| Formula | Space group | Functional | Result |
|---|---|---|---|
| K2Tl2Se2S | C2/m | r2SCAN+rVV10 | field gradient Vzz (K) 2.52 ×10²¹ V/m²; field gradient's asymmetry (K) 0.12; quadrupole coupling size (K) 3.67 MHz; highest NQR line (K) 1.84 MHz; field gradient Vzz (Tl) -21.1 ×10²¹ V/m²; field gradient's asymmetry (Tl) 0.83 |
| RbCoFe2Br8 | P1 | r2SCAN+U+rVV10 | field gradient Vzz (Rb) -3.48 ×10²¹ V/m²; field gradient's asymmetry (Rb) 0.39; quadrupole coupling size (Rb) 11.2 MHz; highest NQR line (Rb) 5.77 MHz; field gradient Vzz (Co) 7.80 ×10²¹ V/m²; field gradient's asymmetry (Co) 0.10 |
| Ti6P2N | C2/m | DFT-r2SCAN | field gradient Vzz (P) 1.89 ×10²¹ V/m²; field gradient's asymmetry (P) 0.44; field gradient Vzz (N) 1.21 ×10²¹ V/m²; field gradient's asymmetry (N) 0.66; quadrupole coupling size (N) 0.599 MHz; highest NQR line (N) 0.547 MHz |
| Ag2 O1 Sr6 | P2₁/c | DFT-r2SCAN | field gradient Vzz (Ag) 3.42 ×10²¹ V/m²; field gradient's asymmetry (Ag) 0.25; field gradient Vzz (O) -1.23 ×10²¹ V/m²; field gradient's asymmetry (O) 0.96; quadrupole coupling size (O) 0.763 MHz; highest NQR line (O) 0.203 MHz |
| SrAg2Al2 | I4/mmm | DFT-r2SCAN | field gradient Vzz (Ag) 4.52 ×10²¹ V/m²; field gradient's asymmetry (Ag) 0.00; field gradient Vzz (Al) -0.02 ×10²¹ V/m² |
| In1 Pd2 Zr2 | P4₂/mnm | DFT-r2SCAN | field gradient Vzz (Pd) 5.80 ×10²¹ V/m²; field gradient's asymmetry (Pd) 0.53; quadrupole coupling size (Pd) 92.5 MHz; highest NQR line (Pd) 26.4 MHz; field gradient Vzz (In) 10.0 ×10²¹ V/m²; field gradient's asymmetry (In) 0.00 |
| Al7 Ni16 Zr6 | Fm3̄m | DFT-r2SCAN | field gradient Vzz (Zr) 5.97 ×10²¹ V/m²; field gradient's asymmetry (Zr) 0.00; quadrupole coupling size (Zr) 25.4 MHz; highest NQR line (Zr) 7.63 MHz |
| C₁₅H₁₅FN₂OS | Cc | r2SCAN+rVV10 | field gradient Vzz (O) -14.4 ×10²¹ V/m²; field gradient's asymmetry (O) 0.50; quadrupole coupling size (O) 8.93 MHz; highest NQR line (O) 2.56 MHz; field gradient Vzz (S) 17.3 ×10²¹ V/m²; field gradient's asymmetry (S) 0.83 |
| Au1 Pd2 Sc1 Zn2 | P3̄m1 | DFT-r2SCAN | field gradient Vzz (Sc) 0.47 ×10²¹ V/m²; field gradient's asymmetry (Sc) 0.00; quadrupole coupling size (Sc) 2.51 MHz; highest NQR line (Sc) 0.537 MHz; field gradient Vzz (Pd) -2.19 ×10²¹ V/m²; field gradient's asymmetry (Pd) 0.00 |
| trirutile-type Li₂MoF₆ | - | r2SCAN+U | field gradient Vzz (Li) -0.055 ×10²¹ V/m²; field gradient's asymmetry (Li) 0.03; quadrupole coupling size (Li) 0.053 MHz; highest NQR line (Li) 0.026 MHz; field gradient Vzz (Mo) -15.7 ×10²¹ V/m²; field gradient's asymmetry (Mo) 0.08 |
| Al3 Ir2 Ni1 Sc3 | P6̄2m | DFT-r2SCAN | field gradient Vzz (Sc) 1.93 ×10²¹ V/m²; field gradient's asymmetry (Sc) 0.98; quadrupole coupling size (Sc) 10.3 MHz; highest NQR line (Sc) 1.97 MHz; field gradient Vzz (Al) -0.69 ×10²¹ V/m²; field gradient's asymmetry (Al) 0.01 |
| Fe4 Ni15 Rh1 | P4/mmm | DFT-r2SCAN | field gradient Vzz (Rh) -1.35 ×10²¹ V/m²; field gradient's asymmetry (Rh) 0.00 |
| Ba2CuZn6Al | R-3m | DFT-r2SCAN | field gradient Vzz (Ba) -7.51 ×10²¹ V/m²; field gradient's asymmetry (Ba) 0.00; quadrupole coupling size (Ba) 42.9 MHz; highest NQR line (Ba) 21.4 MHz; field gradient Vzz (Cu) 0.96 ×10²¹ V/m²; field gradient's asymmetry (Cu) 0.00 |
| TlCuTeSe3 | Cmcm | r2SCAN+rVV10 | field gradient Vzz (Te) -27.2 ×10²¹ V/m²; field gradient's asymmetry (Te) 0.08 |
| Cs1 Fe1 O6 Os1 | P312 | r2SCAN+U | field gradient Vzz (O) 5.59 ×10²¹ V/m²; field gradient's asymmetry (O) 0.68; quadrupole coupling size (O) 3.46 MHz; highest NQR line (O) 0.966 MHz |
| Bi1 Se3 Y4 | Cmmm | r2SCAN+rVV10 | field gradient Vzz (Bi) -2.30 ×10²¹ V/m²; field gradient's asymmetry (Bi) 0.83; quadrupole coupling size (Bi) 23.5 MHz; highest NQR line (Bi) 3.68 MHz |
| Rb2AgHg | P21/m | DFT-r2SCAN | field gradient Vzz (Ag) -3.46 ×10²¹ V/m²; field gradient's asymmetry (Ag) 0.70 |
| Ba1 Bi2 Pt2 | I4/mmm | r2SCAN+rVV10 | field gradient Vzz (Ba) 6.00 ×10²¹ V/m²; field gradient's asymmetry (Ba) 0.00; quadrupole coupling size (Ba) 34.3 MHz; highest NQR line (Ba) 17.1 MHz; field gradient Vzz (Bi) -30.5 ×10²¹ V/m²; field gradient's asymmetry (Bi) 0.00 |
| Ge3 Rh4 Sb1 Y2 | P4̄m2 | DFT-r2SCAN | field gradient Vzz (Y) 2.79 ×10²¹ V/m²; field gradient's asymmetry (Y) 0.15; field gradient Vzz (Sb) -14.0 ×10²¹ V/m²; field gradient's asymmetry (Sb) 0.00; quadrupole coupling size (Sb) 184 MHz; highest NQR line (Sb) 55.1 MHz |
| Co2 H6 Hf1 Ta1 | Amm2 | DFT-r2SCAN | field gradient Vzz (Hf) 8.89 ×10²¹ V/m²; field gradient's asymmetry (Hf) 0.95; quadrupole coupling size (Hf) 725 MHz; highest NQR line (Hf) 140 MHz; field gradient Vzz (Ta) -3.65 ×10²¹ V/m²; field gradient's asymmetry (Ta) 0.26 |
| Au1 Cl2 Cs1 | P6₃/mmc | r2SCAN+rVV10 | field gradient Vzz (Cs) 8.65 ×10²¹ V/m²; field gradient's asymmetry (Cs) 0.00; quadrupole coupling size (Cs) 0.717 MHz; highest NQR line (Cs) 0.154 MHz; field gradient Vzz (Cl) 17.6 ×10²¹ V/m²; field gradient's asymmetry (Cl) 0.00 |
| Bi1 Ni1 O6 Pu1 | P3̄1c | r2SCAN+U | field gradient Vzz (Bi) -6.94 ×10²¹ V/m²; field gradient's asymmetry (Bi) 0.00; quadrupole coupling size (Bi) 70.8 MHz; highest NQR line (Bi) 11.8 MHz; field gradient Vzz (Ni) -1.05 ×10²¹ V/m²; field gradient's asymmetry (Ni) 0.00 |
| H3 O8 P1 Rb2 Se1 | Pc | DFT-r2SCAN | field gradient Vzz (P) -4.62 ×10²¹ V/m²; field gradient's asymmetry (P) 0.23; field gradient Vzz (Se) -2.85 ×10²¹ V/m²; field gradient's asymmetry (Se) 0.43 |
| Hf1 Mn4 Ta3 | P4/mmm | DFT-r2SCAN | field gradient Vzz (Hf) -5.76 ×10²¹ V/m²; field gradient's asymmetry (Hf) 0.00; quadrupole coupling size (Hf) 470 MHz; highest NQR line (Hf) 101 MHz |